{"compound": "AlBiSe2", "space_group": "R-3m, no. 166", "method": "r²SCAN+rVV10", "reflectance at a wavelength of 450 nm [%]": 39, "reflectance at a wavelength of 550 nm [%]": 41, "reflectance at a wavelength of 633 nm [%]": 27, "reflectance at a wavelength of 650 nm [%]": 26}
{"compound": "C6H4Ag2N4", "space_group": "P21/c, no. 14", "method": "r²SCAN+rVV10 shifted to the HSE06 gap", "principal refractive index at 589 nm (axis inclined 19° to c)": 1.92, "n (E ∥ b, λ = 589 nm)": 2.19, "index of refraction at 25° to the a-axis for a wavelength of 589 nm": 2.29}
{"compound": "SrPd3Sn2", "space_group": "P6/mmm", "method": "r²SCAN", "reflectance dip wavelength [nm]": 540, "minimum reflectance of the dip [%]": 44}
{"compound": "Sn2RuMg", "space_group": "Cmcm, no. 63", "method": "r²SCAN", "Ru-4d N(E_F) per eV per Ru atom": 0.45, "Sn-5s N(E_F) per eV per Sn atom": 0.028, "Sn-5p N(E_F) per eV per Sn atom": 0.16}
{"compound": "C9H8MnO6", "space_group": "P21", "method": "r²SCAN+rVV10", "average QTAIM atomic volume of Mn [Å³]": 10.0, "average QTAIM atomic volume of H [Å³]": 4.9, "average QTAIM atomic volume of C [Å³]": 8.9, "average QTAIM atomic volume of O [Å³]": 15.3}
{"compound": "Yb(BH4)2", "space_group": "P42/m", "method": "r²SCAN shifted to the HSE06 gap + SOC", "E_onset (direct absorption, α = 1/μm) [eV]": 2.91, "theoretical offset of the absorption onset above the band gap [eV]": 0.05, "E_onset (direct absorption, α = 10/μm) [eV]": 3.10, "optical absorption coefficient for vertical transitions at a wavelength of 589 nm [per μm]": 0.00, "limiting efficiency of a 0.5-micrometre-thick solar cell based on the direct absorption spectrum [%]": 5.6}
{"compound": "Au6In2Sb", "space_group": "P-3m1", "method": "r²SCAN", "theoretical band gap [eV]": 0.00}
{"compound": "TcNp3Na4N8", "space_group": "R-3m, no. 166", "method": "r²SCAN", "E_form [eV atom⁻¹]": -0.89}
{"compound": "Sc3PrS6", "space_group": "P21/m, no. 11", "method": "r²SCAN shifted to the HSE06 gap", "index of refraction at 25° to the a-axis for a wavelength of 589 nm": 2.95, "n (E ∥ b, λ = 589 nm)": 3.04, "principal refractive index at 589 nm (axis inclined 44° to c)": 3.06}
{"compound": "WBe3N4", "space_group": "Pmn21, no. 31", "method": "r²SCAN", "tungsten electric field gradient (V_zz) [×10²¹ V/m²]": 9.39, "asymmetry parameter of the electric field gradient at W": 0.22}
{"compound": "KCuInCl6", "space_group": "C2", "method": "r²SCAN+rVV10", "net spin moment [μB/atom]": 0.11}
{"compound": "InCu2BSe4", "space_group": "I-4, no. 82", "method": "GW (G0W0 from r²SCAN)", "QP weight at the VBM": 0.71, "QP renormalization factor Z_CBM": 0.78}
{"compound": "USc3Na4S8", "space_group": "R-3m, no. 166", "method": "r²SCAN", "Sc-3d N(E_F) per eV per Sc atom": 0.17, "U-6d N(E_F) per eV per U atom": 0.12, "U-5f N(E_F) per eV per U atom": 0.54, "S-3p N(E_F) per eV per S atom": 0.020}
{"compound": "Sn4PdLa", "space_group": "Cmcm, no. 63", "method": "r²SCAN", "colour parameter L*": 84, "redness (a*)": -2, "colour coordinate b*": 4, "chroma in the CIE L*a*b* colour space": 4}
{"compound": "Cs2ThAs2O8", "space_group": "I41/amd, no. 141", "method": "HSE", "theoretical direct band gap [eV]": 5.55, "theoretical E_g^SOC [eV]": 5.36, "theoretical min. direct gap (incl. SOC) [eV]": 5.41}
{"compound": "CuCaP", "space_group": "P63/mmc, no. 194", "method": "r²SCAN", "shear modulus G [GPa]": 57.4, "modulus of elasticity in tension [GPa]": 139, "transverse contraction ratio": 0.21, "volumetric mass density [g/cm^3]": 4.07, "B [GPa]": 77.0, "universal anisotropy index A^U": 0.46}
{"compound": "HfCu2K2Te4", "space_group": "C222, no. 21", "method": "r²SCAN+rVV10", "E_form [eV atom⁻¹]": -0.83}
{"compound": "WVBaO6", "space_group": "C2, no. 5", "method": "r²SCAN+U", "average QTAIM atomic volume of Ba [Å³]": 25.5, "average QTAIM atomic volume of V [Å³]": 6.9, "average QTAIM atomic volume of W [Å³]": 8.7, "average QTAIM atomic volume of O [Å³]": 15.2}
{"compound": "RuY2LaSr", "space_group": "P4/mmm, no. 123", "method": "r²SCAN", "small-sphere absorption in water over the 400–700 nm range [μm²/μm³]": 16, "small-sphere absorption in water over the 700–1350 nm range [μm²/μm³]": 7.1}
{"compound": "Ir6Rh5V", "space_group": "Immm, no. 71", "method": "r²SCAN", "volume [Å^3/atom]": 13.9}
{"compound": "Pt12NiCr3", "space_group": "P4/mmm, no. 123", "method": "r²SCAN", "net spin moment [μB/atom]": 0.00}
{"compound": "Au2IrMg8", "space_group": "C2/m, no. 12", "method": "r²SCAN", "interband ε_2 at 0.5 eV": 78, "interband ε_2 at 0.75 eV": 54, "interband ε_2 at 1 eV": 40, "interband ε_2 at 1.25 eV": 28, "interband ε_2 at 1.5 eV": 18, "interband ε_2 at 2 eV": 13}
{"compound": "HfNiRh4Zn2", "space_group": "P4/mmm", "method": "r²SCAN", "electronic density of states N(E_F) with SO coupling [per eV per atom]": 0.20, "E_coh (SOC) [eV atom⁻¹]": 4.88}
{"compound": "InPu2F8", "space_group": "Cm", "method": "r²SCAN+U", "indium electric field gradient (V_zz) [×10²¹ V/m²]": -1.06, "asymmetry parameter of the electric field gradient at In": 0.66, "magnitude of the In quadrupole coupling constant [MHz]": 19.8, "highest NQR transition frequency for In [MHz]": 3.19}
{"compound": "Sn3In4", "space_group": "P21/m, no. 11", "method": "r²SCAN", "average QTAIM atomic volume of In [Å³]": 26.3, "average QTAIM atomic volume of Sn [Å³]": 28.3}
{"compound": "Ni14TaMg", "space_group": "P4/mmm, no. 123", "method": "r²SCAN", "theoretical band gap [eV]": 0.00}
{"compound": "LaMgCo2Ge2", "space_group": "P4mm", "method": "r²SCAN", "La-5d N(E_F) per eV per La atom": 0.72, "La-4f N(E_F) per eV per La atom": 0.062, "Co-3d N(E_F) per eV per Co atom": 0.66, "Ge-4s N(E_F) per eV per Ge atom": 0.023, "Ge-4p N(E_F) per eV per Ge atom": 0.36}
{"compound": "Sc2YCa", "space_group": "P4mm, no. 99", "method": "r²SCAN", "hyperbolic window width [eV]": 0.00, "average interband ε₂ between 800 and 2500 nm": 33}
{"compound": "Zn3AuIrNiZr3", "space_group": "P-6, no. 174", "method": "r²SCAN", "electronic density of states N(E_F) with SO coupling [per eV per atom]": 0.54}
{"compound": "YAsSe", "space_group": "I4/mmm", "method": "r²SCAN", "colour parameter L*": 67, "redness (a*)": 14, "colour coordinate b*": 20, "chroma in the CIE L*a*b* colour space": 24}
{"compound": "CrAsS3", "space_group": "Pnma, no. 62", "method": "r²SCAN+rVV10", "hole eff. mass (c direction) [m₀]": 1.4, "effective mass of holes in the a direction [m₀]": 1.7, "hole mass along the b-axis [m₀]": 1.7}
{"compound": "PtPdTi2", "space_group": "Cmmm, no. 65", "method": "r²SCAN", "Ti-3d N(E_F) per eV per Ti atom": 1.01, "Pd-4d N(E_F) per eV per Pd atom": 0.24, "Pt-5d N(E_F) per eV per Pt atom": 0.23}